{"formula": "ordered GeS0.25Se0.75", "sg": "Pm, #6", "case": "(001)-plane biaxial strain: +1%", "xc": "LDA", "remark": "doubtful", "me* [m0]": 0.25}
{"formula": "Zn3InAlO6", "sg": "R3m", "xc": "r2SCAN", "me* [m0]": 0.27}
{"formula": "CdMnSe2", "sg": "Cm", "xc": "LDA", "me* [m0]": 0.15}
{"formula": "ordered Hf0.5Zr0.5O2", "sg": "P21212, #18", "xc": "r2SCAN", "me* [m0]": 1.52}
{"formula": "rock-salt SrS", "sg": "Fm-3m", "xc": "TPSS", "me* [m0]": 0.41}
{"formula": "SnSrS3", "sg": "Pnma, #62", "case": "under uniaxial strain of +3% in the [100] direction", "xc": "PBEsol", "me* [m0]": 0.52}
{"formula": "lithium zinc orthophosphate", "sg": "I-4, #82", "case": "uniaxially strained by +2% along [001], zero transverse strain", "xc": "PBEsol", "me* [m0]": 0.53}
{"formula": "HfGeSi2O8", "sg": "P3m1, #156", "case": "at a pressure of 1.5 GPa", "xc": "PBE", "me* [m0]": 0.64}